Calculated properties

Ba5GeBr4 (space group I4/m), start: PBEsol by G₀W₀@PBEsol -> Z(E_F) from PBEsol-based G0W0 0.65, quasiparticle band narrowing at the Fermi energy (G₀W₀ on top of PBEsol) -9 %, G0W0 occupied bandwidth (PBEsol starting point) 1.81 eV
Cd4TeSeS2 (space group I-42m) by r2SCAN+rVV10 -> largest principal value of the r2SCAN BTE lattice thermal conductivity tensor at 300 K 4.36 W m-1 K-1
cesium arsenide Cs4As3 (space group Cmcm) by r2SCAN+rVV10 -> average volume per atom 39.9 Å³ per atom
Ba4P2O (space group Cmce) by DFT (r2SCAN) -> average volume per atom 31.9 Å³ per atom
MgGaAl (space group I41/amd) by Meep, on r2SCAN -> wire grid polarizer contrast ratio at 193 nm 2.0 dB, pass-axis transmittance of the wire grid at 193 nm 30 %
intermetallic Pt2In3 (space group P-3m1), (0001) surface by r2SCAN+rVV10 -> vacuum work function 4.19 eV
calcium zinc telluride CaZn2Te3 (space group Cc) by r2SCAN+rVV10 -> average volume per atom 32.5 Å³ per atom
hexagonal lanthanum oxysulphide by DFT (r2SCAN) -> largest principal value of the r2SCAN BTE lattice thermal conductivity tensor at 300 K 11.72 W m-1 K-1
hafnium tantalum carbide HfTa3C4 (space group Pm-3m) by r2SCAN, from the Fermi surface -> mean intraband plasma frequency 7.35 eV
intermetallic La3Cu2 (space group I4/mmm), (001) surface by DFT (r2SCAN) -> vacuum work function 2.99 eV
YInS3 (space group Pnma) by hybrid DFT (HSE06) -> calculated E_g 2.65 eV
Ti7Ge3O20 (space group Cmmm) by hybrid DFT (HSE06) -> calculated E_g 3.04 eV
BaGa2Sb2O7 (space group R32) by a learned potential, harmonic, on a structure that the potential relaxed and DFT didn't -> lowest zone-center optical phonon frequency (MLIP, imaginary shown as negative) 21 cm⁻¹, maximum phonon frequency at Γ from a machine-learned interatomic potential (no NAC) 925 cm⁻¹, phonon ω_min over cell-doubling q (ML potential, < 0 if imaginary) 20 cm⁻¹, highest phonon frequency from a machine-learned interatomic potential 947 cm⁻¹
yttrium bismuth oxide YBiO4 (space group P2/c) by DD-r2SCANH with spin-orbit coupling -> calculated E_g 2.61 eV
ytterbium copper tungsten oxide YbCuW2O8 (space group P2/c) by hybrid DFT (HSE06) -> heat of formation -2.22 eV atom⁻¹
Ag2BeGeO4 (space group Pc) by hybrid DFT (HSE06) -> calculated smallest direct gap 2.48 eV, calculated E_g (with SOC) 2.27 eV, mass per unit volume 6.27 g cm⁻³, E_hull (compound itself excluded from the hull) 27 meV atom⁻¹